Simulation summary

## hafnon (hafnium orthosilicate), point defect Co_{Hf}, total spin moment of 3 μB in the -2 charge state and 2 μB in the -3 charge state
DD-r2SCAN results
ΔQ (-2/-3): 2.64 amu^½ Å
max. atomic displacement, -2/-3: 0.26 Å

## amorphous indium gallium zinc oxide with an atomic ratio of In:Ga:Zn = 2:3:1, O atom (neighbours Ga at 1.91 Å (which has 5 O), Ga at 1.92 Å (6 O), Ga at 1.96 Å (6 O)), melt-quench model no. 4, without defects, 1 eV smearing, energy calibration from the experimental ZnO peak position
r2SCAN with a full core hole results
remark: such values missed their lab check; a learned potential made the glass
oxygen K-edge XAS onset (0.25 Mb cross-section threshold): 532.88 eV
centroid energy of the O K-edge absorption spectrum between 528 and 548 eV: 538.99 eV
energy of the 1st of 3 peaks in the oxygen K-edge X-ray absorption spectrum: 534.5 eV
E_peak (O K-edge XAS, 2nd of 3 peaks): 538.9 eV
O K-edge XANES peak position (peak 3 of 3): 541.7 eV

## amorphous Al2O3 on an amorphous SiO2 substrate, O atom (bonded to 3 Al at 1.80 to 1.81 Å; 2.7 Å from the defect's centre; 0.5 Å into the amorphous Al2O3 from the interface) at interstitial H (charge -1; 1.4 Å into the amorphous SiO2 from the interface) in a stack
DFT-HSE06 results
remark: one small model of the interface
ground-state IAO charge of O: -0.91 e

## unmodified nickel (111), ordered monolayer of the sulfonic acid C8H18O3S (R-SO3H → RSO3* + ½ H2, R = octyl), 3.85 molecules/nm², 1 per cell
optB88-vdW on rev-vdW-DF2 geometries results
remark: not checked against measurements; noisy by about 0.05 eV
work function Φ of the uncoated substrate: 5.39 eV

## orthorhombic hafnium dioxide (Pca21), point defect W_{Hf}, total spin moment of 3 μB in the -1 charge state and 2 μB in the -2 charge state
DFT-HSE06 results
remark: one charge is never the lowest (negative U); from an extrapolated curve; such values missed their lab check
Franck–Condon relaxation energy in charge state -2 after a vertical transition from charge state -1: 1.25 eV
electron–phonon coupling strength (Huang–Rhys factor) in charge state -2, from the geometry of charge state -1: 47

## ZnF2(110), ligand transfer F* + Zn(CH3)2 → CH3* + ZnF(CH3), which hands CH3 to a top Zn atom (originally bonded to 5 F), 1.65 nm² cell
r2SCAN+rVV10 results
remark: this method missed its lab check on barriers
activation energy E_a, referenced to the adsorbed state: 0.13 eV
E_TS − E_separated reactants: -0.72 eV
reverse activation barrier relative to the adsorbed products: 0.07 eV
effective barrier including desorption, defined as the largest rise from any state to a later state: 2.01 eV

## amorphous InGaO_x (In/Ga = 2/1), In atom (bonded to 6 O; 3.39 Å from the defect) at an O vacancy (charge +2; the missing O was bonded to 3 In; nearest metals In at 2.2 Å, In at 2.3 Å, In at 2.5 Å, In at 3.4 Å and In at 3.4 Å)
DFT-r2SCAN results
remark: not checked against measurements; a learned potential made the glass; without the cell's charged background, about 0.2 eV higher per unit of positive charge; with the core hole its sign may differ
initial-state contribution to the In 1s binding energy shift from the average over In atoms in the defect-free film: 0.05 eV
initial-state chemical shift of the In 1s XPS binding energy from the same atom's defect-free value: 0.08 eV

## CuCl(110) facet, reaction Cu* + DME(g) → Cu(DME)* (DME = 1,2-dimethoxyethane) at a top Cu atom (originally bonded to 3 Cl), 1.60 nm² surface cell
rev-vdW-DF2//r2SCAN+rVV10 results
remark: not checked against measurements; the whole slab distorted, so it may not be the real surface
ΔE of ligand uptake: -0.68 eV